formula & system & theory & remark & result \\
\hline
α-cristobalite SiO2(101) with 4.9 single silanols per nm² & C atom (in C5H12CuNO; bonded to H, O and 2 C) of the adsorbed product of the step O-H* + Cu(dmap)2 → O-Cu(dmap)* + Hdmap (dmap = 1-dimethylamino-2-propoxo), coverage 0.61 per nm² & r2SCAN on r2SCAN+rVV10 geometries & the product may have lower forms & Bader atomic charge q(C) in the electronic ground state 0.63 e; final-state Bader charge of C, including the core-hole charge -0.53 e; adsorbate Bader electron gain in the core-hole state (overstates charge transfer) 0.15 \\
bare a-HfO$_{2}$ surface & C atom (in C2H5S; bonded to 3 H and C) of reacted EtSH (split into C2H5S (on Hf) and H (on O)), θ = 0.84 nm⁻² & r2SCAN on r2SCAN+rVV10 geometries & one small patch, and a learned potential made the glass; other products may be lower & Bader atomic charge q(C) in the electronic ground state 0.06 e; final-state Bader charge of C, including the core-hole charge -1.07 e; adsorbate Bader electron gain in the core-hole state (overstates charge transfer) 0.17 \\
(0001)-oriented hexagonal La$_{2}$O$_{3}$ with a hydroxylated surface carrying 10.0 OH sites per nm² & C atom (in C6H18N3Zr; bonded to 3 H and N; one of 6 alike) of the adsorbed product of the step O-H* + Zr(NMe2)4 → O-Zr(NMe2)3* + HNMe2, θ = 0.83 nm⁻² & r2SCAN on r2SCAN+rVV10 geometries & one of several forms of this termination; the surface is metastable, as it has a lower form; the product may have lower forms; a little less sure, as it converged slowly & final-state Bader charge of C, including the core-hole charge -0.77 e; adsorbate Bader electron gain in the core-hole state (overstates charge transfer) 0.12 \\
4H-SiC & F–As complex (F$_\text{C}$–As$_\text{Si}$), 4H polytype, charge +2, on the C site with 4 Si at 1.89 Å and the Si site with 4 C at 1.89 to 1.90 Å, atom: C with 3 Si at 1.88 to 1.89 Å and 1 As at 1.98 Å, 2.0 Å from the defect & r2SCAN & - & ground-state q$_{Bader}$(C) -2.28 e; shift in the QTAIM atomic charge of C from its value in the defect-free crystal 0.45 e \\
TaN(001)/m-HfO$_{2}$(001)/TaN(001) MIM structure & added C atom (bonded to 1 Ta at 1.95 Å and 3 Hf at 2.19 to 2.37 Å; 2.2 Å into the monoclinic HfO2(001) from the electrode's outer plane) at C on O's site (2.2 Å into the monoclinic HfO2(001) from the electrode's outer plane) in a stack & r2SCAN & one small model of the interface; the stack has a lower, rebuilt form & net atomic charge of C from Bader analysis of the ground state -1.89 e; electron gain on the core-hole atom in bands within about 1 eV of the Fermi level 0.00 \\
hydroxylated α-Al$_{2}$O$_{3}$(0001) surface with 15.3 bridging OH groups per nm² & C atom (in C4H10AlO2; bonded to H, O and 2 C) of the adsorbed product of the step O-AlMe(OiPr)* + H2O2 → O-Al(OMe)(OiPr)* + H2O (earlier: AlMe2(OiPr) monomer binds at O-H and loses Me as CH4), θ = 0.73 nm⁻² & r2SCAN on r2SCAN+rVV10 geometries & the product may have lower forms & Bader atomic charge q(C) in the electronic ground state 0.60 e; final-state Bader charge of C, including the core-hole charge -0.54 e; adsorbate Bader electron gain in the core-hole state (overstates charge transfer) 0.09 \\